DFT results

monoclinic ZrO2 in P21/c, Nb on Zr's site, charge -1, spin 1, about C1 symmetry, nucleus: O with 2 Zr at 2.01 to 2.09 Å and 1 Nb at 2.13 Å, 2.13 Å from the atom with the most spin | HSE06 hybrid DFT | net p spin on the atom (in its PAW sphere): 0.008 electrons
2H-AlN, boron–magnesium complex (B_Al–Mg_Al), charge +1, spin 1, about Cs symmetry, nucleus: N with 3 Al at 1.91 Å and 1 Mg at 2.35 Å, 5.21 Å from the atom with the most spin | HSE06 hybrid DFT | net p spin on the atom (in its PAW sphere): 0.440 electrons
monoclinic HfO2 in P21/c, aluminum–copper complex (Al_Hf–Cu_i), charge -1, spin 1/2, about C1 symmetry, nucleus: O with 4 Hf at 2.13 to 2.28 Å, 3.04 Å from the atom with the most spin | HSE06 hybrid DFT (remark: this charge is never the stable one) | net p spin on the atom (in its PAW sphere): 0.028 electrons
α-Al2O3 in R-3c, La on Al's site next to La on Al's site, charge -1, spin 1/2, about C1 symmetry, nucleus: O with 3 Al at 1.81 to 2.01 Å and 1 La at 2.45 Å, 2.45 Å from the atom with the most spin | HSE06 hybrid DFT | net p spin on the atom (in its PAW sphere): 0.013 electrons